First-principles data

- orthorhombic ZrV₃C₄ (Pmmm): PET-OMat-S (machine-learned potential) (remark: without LO-TO splitting) highest zone-center phonon frequency 741 cm-1
- rhombohedral ordered In₀.₂₅Al₀.₇₅Sb (R3m): WC calculated smallest direct gap 0.640 eV
- monoclinic LiAlTe₂O₈ (C2/m): HSE06 hybrid DFT calculated smallest direct gap 3.278 eV
- hawleyite (cadmium sulfide), +1.6% uniaxial strain along [111]: r2SCAN meta-GGA energy relative to the unstrained cell 1.391 meV/atom, uniaxial stress, positive in tension 1.110 GPa